Calculated properties

According to PBEsol, Sr₂IrNi₂ (Immm, no. 71) has a formation energy of -0.10 eV per atom.

According to HSE06, Zr₃C₂ (R3̄c, no. 167) has a density of states within about 0.2 eV of the Fermi level of 0.418 states/eV per atom.

According to LDA, CsKNa2Te2 (P4mm) (remark: doubtful: it includes the strain energy of another functional's geometry) has a formation energy of -1.00 eV per atom.

At the r²SCAN level, YPd4Ag (F-43m) shows a resistivity at 300 K of 29.4 μΩ cm.

At the PET-OMat-S (machine-learned potential) level, Hg2SnGeAs4 (I-4) shows a formation energy of 0.02 eV per atom.

At the PET-OMat-S (machine-learned potential) level, TiVNi₂Si₄ (P4/mmm, no. 123) shows a shear modulus (Hill average) of 48.80 GPa, a Young's modulus (Hill average) of 132.4 GPa, an elastic constant C11 of 189.3 GPa, an elastic constant C12 of 151.3 GPa, an elastic constant C13 of 116.2 GPa and an elastic constant C33 of 234.5 GPa.

At the HSE12s level, RbK3Cu4O4 (Imm2) shows a volume of 22.5 Å³ per atom.

According to PBEsol, Sn₃CdSSe₃ (R3m, no. 160) (cell parameters taken from Pb₃CdSSe₃) (remark: doubtful: a control may not isolate what it is meant to, or may not be quite as described) has a calculated smallest direct gap of 0.307 eV.

At the r²SCAN level, YAgO (P4/nmm) shows a density of states within about 0.2 eV of the Fermi level of 0.120 states/eV per atom.

At the PBEsol level, MgB₂GeO₆ (R3̄, no. 148) (+1.5% (112̄0) biaxial strain) shows a static dielectric constant of 9.1.

At the PBEsol level, ordered Mo₀.₂₅W₀.₇₅ (P2/m, no. 10) shows a volume of 15.6 Å³ per atom.

According to TPSS, MgAuP (P4/nmm, no. 129) (remark: doubtful: it includes the strain energy of another functional's geometry) has a formation energy of -0.26 eV per atom.